Computed values

With r2SCAN, we obtain for H_O in low-density a-InGaZnO4 (5.24 g/cm³) (charge -1, with H bonded to Zn at 1.65 Å, Ga at 1.96 Å, and 2.52 Å from the nearest O) (remark: a learned potential made the glass; this method's wavenumbers just missed their lab check) a top harmonic frequency among the H vibrations of 1453 cm-1 and a q_Bader(H) of -0.48 e.